Computed values

MoHO2Cl* + H* -> MoO2Cl* + H2* on Mo (110)
functional: rev-vdW-DF2
length of the breaking Mo-H bond in the transition state: 2.87 angstrom
d(H–H) at the saddle point for the bond being formed: 1.13 angstrom
transition-state imaginary-mode wavenumber with immobile slab atoms, sign dropped: 816 cm⁻¹
net charge on the adsorbate at the saddle point (Bader partitioning): -2.37 e
ΔE_ZPE‡ for the forward reaction: -0.08 eV